First-principles data

MnBr2 in R-3m / r2SCAN+U+rVV10 shifted to the HSE06 gap / refractive index at 589 nm (E ⊥ c): 2.01 / index of refraction along c at a wavelength of 589 nm: 1.96
La-Ir-Ag compound La4Ir2Ag5 in P2/m / r²SCAN / interband ε2 at 0.5 eV: 80 / interband ε2 at 0.75 eV: 49 / interband ε2 at 1 eV: 35 / interband ε2 at 1.25 eV: 27 / interband ε2 at 1.5 eV: 22 / interband ε2 at 2 eV: 16
Heusler AgAuZn2 / r²SCAN / reflectance at a wavelength of 450 nm: 56 % / reflectance at a wavelength of 550 nm: 50 % / reflectance at a wavelength of 633 nm: 93 % / reflectance at a wavelength of 650 nm: 94 %
titanium rhodium silicide TiRh5Si in P4/mmm / r²SCAN / lightness in the CIE L*a*b* color space: 79 / a* value: 0.00 / yellowness (b*): -9 / chroma (C*ab): 9
CaFeCoB2 in I-4m2 / r²SCAN / total magnetic moment per atom: 0.00 μ_B/atom
Ca2LaSbO6 in Pc / r²SCAN / bulk modulus K: 135 GPa
bismuth scandium gallium oxide Bi2ScGaO6 in P21/c / r²SCAN / EFG tensor eigenvalue Vzz for Bi: -13.8 ×10²¹ V/m² / electric field gradient asymmetry η at the bismuth nucleus: 0.16 / absolute value of eQV_zz/h at the bismuth nucleus: 141 MHz / highest NQR transition frequency for Bi: 23.4 MHz / EFG tensor eigenvalue Vzz for Sc: 0.59 ×10²¹ V/m² / electric field gradient asymmetry η at the scandium nucleus: 0.69
thallium indium tin chloride Tl2In2SnCl6 in C2/m / r2SCAN+rVV10 / energy separation between the two highest valence bands: 0.26 eV